Crystal, System, Functional, Remark, Result
free-standing (001) slab of monoclinic (P21/c) ZrO2 with 4 cation layers, with 2 × (O replaced by 2 F) on each face per 27 Å² cell, r²SCAN+rVV10, not checked against measurements; the k-mesh can miss a band edge, "electron affinity (from the bulk band edge, mean of both faces) 5.21 eV"
Pca2_1 HfO2 (100) slab in vacuum (6 cation layers), "polar axis c, with 4 H2O taken up on each face per 25 Å² cell", one-shot HSE06 on r²SCAN+rVV10 orbitals and geometries, not checked against measurements; some molecules are loosely bound and turn easily; sensitive to the arrangement of H; the k-mesh can miss a band edge, "electron affinity (from the bulk band edge, mean of both faces) 0.15 eV"
Pca2_1 Hf0.5Zr0.5O2 (001) slab in vacuum (3 cation layers), "polar axis c, Hf and Zr in alternate planes, with 1 × (OH⁻ added on the positive face and H⁺ added on the negative face) per 26 Å² cell", HSE06 on r²SCAN+rVV10 geometries, not checked against measurements; sensitive to the arrangement of H; the k-mesh can miss a band edge, "electron affinity (from the bulk band edge, polarization's positive face) 1.94 eV; electron affinity (from the bulk band edge, polarization's negative face) 2.24 eV"